OSG (SiCOH) with two methyl groups per three Si atoms (modeled as Si27C18O45H54), reaction Si-O + H2S → Si-SH + H-O of one molecule with one Si-O bond, product, one typical site with d(Si–O) = 1.62 Å and ∠Si–O–Si = 150° before reaction, attacked Si bound to 3 O + 1 C, leaving O to 2 Si | r2SCAN+rVV10 (remark: the glass is a bond-switching model) | separation between the Si under attack and the departing O 3.65 Å | distance between the attacked Si and the S of the molecule 2.14 Å | d(S_molecule–H_transferred) 2.52 Å | distance between the leaving O and the transferred H 0.97 Å